Calculated properties

CuPdLa$_{2}$Ge$_{2}$ [P$\bar{6}$m2, no. 187] was studied in r2SCAN, where its lowest optical phonon at the zone centre (negative if imaginary) equals 42.13 cm⁻¹.

Within r2SCAN, Ta4GeSi7 [P4mm] is found to have a density of 9.352 g/cm³, a mean distance to the nearest neighbour of 2.681 Å, a lattice constant a of 4.637 Å, a lattice constant c of 8.199 Å and a mean distance from the Ta site to its 10 nearest neighbours of 2.702 Å.

ZrNb3S8 [P-3m1] was studied in HSE06+D3(BJ), where its energy of formation equals -1.34 eV/atom.

Within HSE06+D3, ZrSe$_{2}$Br$_{2}$ [C2/m, no. 12] (-3.6% (001) biaxial strain) is found to have a volume of 27.1 Å³/atom.